Formula, Case, Theory, Quadrupole coupling constant CQ(²⁷Al) [MHz], net spin within the atom's Voronoi cell [electrons]
sapphire (Al2O3), "Cu replacing Al (Cu_{Al}), charge 0, spin 1, about C3 symmetry, nucleus: Al with 6 O at 1.86 to 1.97 Å, 2.64 Å from the atom with the most spin", DD-PBE0 on HSE06 geometries, 2.45, -0.004